With r2SCAN, we obtain for Sc$_{2}$In$_{2}$S (R-3m, No. 166) a colour parameter L* of 78, an a* (CIELAB colour) of -1, a b* value of 8 and a chroma (C*$_{ab}$) of 8. With r2SCAN, we obtain for LaZn (Pmma, No. 51) a reflectance dip wavelength of 570 nm and a reflectivity at the dip wavelength of 59 %.